First-principles data

| Formula | Space group | Functional | Remark | ΔHf [eV atom⁻¹] |
|---|---|---|---|---|
| BaTiN2 | P4/nmm | PBEsol | - | -1.4 |
| V₂CGe | No. 160 | r2SCAN | - | -0.5 |
| ordered Cd₀.₅Hg₀.₅Se₀.₅Te₀.₅ | No. 6 | N12 | - | -0.3 |
| Ba2Rh2Zn | R-3m | PBEsol | - | -0.3 |
| GaGe | No. 8 | optPBE-vdW | doubtful: it includes the strain energy of another functional's geometry | 0.1 |
| BeZn₂CdTe₄ | No. 111 | r2SCAN | - | -0.5 |
| BaSn₂ | No. 62 | HSE06 | - | -0.6 |
| Al2CS | P-4m2 | MACE-MPA-0 (machine-learned potential) | - | -0.6 |